1. In4TeSeS2 (P3m1): PBE+D3(BJ) lattice constant a 4.036 Å, lattice constant c 16.49 Å, density 5.211 g/cm³, mean distance to the nearest neighbour 2.650 Å
2. ordered Mg$_{0.5}$Zn$_{0.5}$O (No. 12), -1% uniaxial strain along [001]: PBEsol energy relative to the unstrained cell 0.810 meV/atom, uniaxial stress, positive in tension -2.530 GPa
3. AlGa$_{2}$N$_{3}$ (No. 156): PBE hole mass (harmonic mean over directions) 0.447 m_e
4. AlIn$_{2}$Sb$_{3}$ (No. 156): LDA volume 32 Å³ per atom
5. TiSSe, two-dimensional structure: PBEsol mean distance to the nearest neighbour 2.435 Å, height between the outermost atoms 3.154 Å, lattice constant a 3.404 Å, lattice constant b 5.914 Å, mean distance from the Ti site to its 6 nearest neighbours 2.468 Å
6. TiN, +3% biaxial strain in the (110) plane: PET-OMAD-S (machine-learned potential) lowest optical phonon at the zone centre (negative if imaginary) 444.9 cm⁻¹
7. MoVTe$_{4}$ (No. 187): rev-vdW-DF2 volume 25 Å³ per atom
8. Ag$_{3}$LiCl$_{4}$ (No. 215): PBE lattice constant a 5.915 Å, density 3.791 g/cm³, mean distance to the nearest neighbour 2.486 Å, shortest distance from Cl to its first shell of neighbours 2.408 Å, longest distance from Cl to its first shell of neighbours 2.616 Å